DFT results

formula & case & functional & remark & ¹¹⁵In quadrupolar coupling constant C_Q [MHz] \\
\hline
reduced-density amorphous InGaZnO$_{4}$ (ρ = 5.53 g cm⁻³) & In atom (bonded to 6 O at 2.09 to 2.41 Å), defect-free, melt-quenched sample 4 & HSE06 on r²SCAN geometries & such values missed their lab check, which had only other elements; a learned potential made the glass & -153 \\